crystal; case; method; remark; longitudinal sound speed along c at open circuit [km/s]
B-substituted wurtzite Ga0.75Sc0.25N (8.33% cation-site substitution); stress-free, one quasi-random Ga32Sc12B4N48 cell; LDA; not checked against measurements; 7.41